First-principles data

Formula, Case, Method, Remark, O K-edge onset energy (σ = 0.25 Mb) [eV], "O K-edge XAS intensity-weighted average energy (IWAE, 528–548 eV) [eV]", Energy position of peak 1 of 6 in the O K-edge X-ray absorption near-edge structure [eV], Energy of the 2nd of 6 maxima in the oxygen K-edge X-ray absorption spectrum [eV], O K-edge photoabsorption peak location (no. 3 of 6) [eV], O K-edge XAS peak position (4th of 6 peaks) [eV]
low-density amorphous InGaZnO₄ (5.53 g/cm³), "O atom (neighbours In at 2.04 Å (which has 4 O), In at 2.13 Å (5 O), In at 2.16 Å (6 O)), defect-free, quenched sample 7, 1 eV broadening, energy scale calibrated to ZnO's measured peak", LAK with a full core hole on r2SCAN geometries, such values missed their lab check; a learned potential made the glass, 530.48, 538.31, 531.9, 534.1, 536.1, 539.2